1. C8H10O8P2U [#14]: r2SCAN+rVV10 elastic tensor component C11 52.6 GPa, elastic tensor component C12 21.4 GPa, elastic tensor component C13 23.6 GPa, elastic tensor component C22 27.3 GPa, elastic tensor component C23 9.9 GPa, elastic tensor component C33 33.9 GPa
2. IrNiTe6 [#148]: r²SCAN elastic tensor component C11 119 GPa, elastic tensor component C12 39.6 GPa, elastic tensor component C13 54.1 GPa, elastic tensor component C33 105 GPa, elastic tensor component C44 11.0 GPa, elastic tensor component C14 8.9 GPa